formula & space group & case & theory & result \\
\hline
Sr2Ag5Ga3 & P-4m2 & neutral Ga-on-Ag antisite (site 2 of 4), 30-atom cell & DFT (LDA) & density of states within about 0.4 eV of the Fermi level 0.398 states/eV per atom \\
Ti3IrRh2 & P4/mmm & V substituting for Ti (next to 8 Rh and 4 Ti), 1 in 12 & hybrid DFT (HSE06) & density of states within about 0.4 eV of the Fermi level 0.565 states/eV per atom; spin polarisation near the Fermi level 6.58 %; largest spin moment on one atom 2.167 μB \\
V2IrTe6 & C2/m & (010) surface, 4.0 Å film & DFT (r2SCAN) & net magnetic moment 0.23 μB per atom \\
BaReF$_{6}$ (barium rhenium fluoride) & R$\bar{3}$m & (11$\bar{2}$0) surface, 7.5 Å thin film & r²SCAN+rVV10 & electron affinity 3.53 eV \\
VNbO$_{4}$ (vanadium niobium oxide) & I4$_{1}$/a & (001) surface, 10.1 Å thin film & r²SCAN+D3(BJ)-ATM & electron affinity 4.46 eV \\
Zr$_{2}$Ru$_{3}$NiSi$_{2}$Ge & Amm2 & - & DFT (r2SCAN) & bulk modulus 199 GPa \\
At2Br5Cl & Cm & - & SCAN+rVV10 & formation energy -0.48 eV per atom \\
RuIr5Ga4 & P4/mmm & (110) surface, 8.0 Å film & DFT (r2SCAN) & mean distance to the nearest neighbour 2.537 Å; distance between the film's outermost nuclei 6.730 Å; shortest distance between two atoms 2.431 Å \\